Simulation summary

We ran HSE06 on Zr2CuAsP (space group P3m1) (under 2.5 GPa pressure) (remark: doubtful: the run may have ended in a false, metastable or unconverged electronic or spin state) and found that its average volume per atom is 16.8 Å³/atom.
When BaNiS2O8 (space group R-3) is calculated with r2SCAN, the average volume per atom is 12.4 Å³/atom.
We ran mBEEF on SrSnS2 (space group Pmc2_1) and found that its average volume per atom is 27.5 Å³/atom.
We ran HSE06 on Ga3Al5PAs7 (space group R3m) (under 3 GPa pressure) and found that its average volume per atom is 21.7 Å³/atom.
We ran SG4 on BaSrAl4S8 (space group C222) (-1% biaxial strain in the (100) plane) and found that its average volume per atom is 23.3 Å³/atom.
When Cd4Cu3 (space group I4/mmm) is calculated with PBEsol, the average volume per atom is 16.2 Å³/atom.
When NaLaTi2O6 (space group P4/mmm) is calculated with PET-OMAD-S (machine-learned potential), the average volume per atom is 11.6 Å³/atom.
When La2AsN (space group R-3m) is calculated with PBEsol, the average volume per atom is 22.8 Å³/atom.